According to r²SCAN, cubic Ra₂CeIrO₆ [Fm3̄m] has a mean Ir spin magnetic moment including the spin polarization it induces of 0.99 μB.
At the r²SCAN+rVV10 level, orthorhombic C₅H₆OS₂ [Pna2₁] shows a me* (DOS) of 5.9 mₑ, an effective density of states in the conduction band at 300 K of 3.6e+20 per cm³, an energy difference between the first and second conduction bands of 0.00 eV, an effective mass (holes) of 15 mₑ, a m*_DOS,h of 12 mₑ and an effective valence band density of states (300 K) of 1e+21 per cm³.